Computed values

At the r2SCAN+D4 level, Li2GdBiI6 (P21/m) (remark: the magnetic order is undecided) shows a maximum on-site magnetic moment of 6.99 μ_B, a μ0M of 0.00 T and an energy by which FM order is favored over the best competing order of 0.0 meV per magnetic atom. According to r2SCAN+U, orthorhombic FeBaO2 (Cmcm) has a maximum on-site magnetic moment of 3.34 μ_B, a μ0M of 0.00 T and an energy by which FM order is favored over the best competing order of -65 meV per magnetic atom. According to r2SCAN, monoclinic FeNi2Se2 (C2) has a maximum on-site magnetic moment of 3.04 μ_B, a μ0M of 0.00 T, a magnitude of the spin polarization at the Fermi level of 0.0 % and an energy by which FM order is favored over the best competing order of -188.6 meV per magnetic atom. According to r2SCAN+rVV10, rhombohedral PtCoS2Br2 (R-3m) (remark: the magnetic order is undecided) has a maximum on-site magnetic moment of 2.56 μ_B, a μ0M of 0.27 T and an energy by which FM order is favored over the best competing order of 0.0 meV per magnetic atom.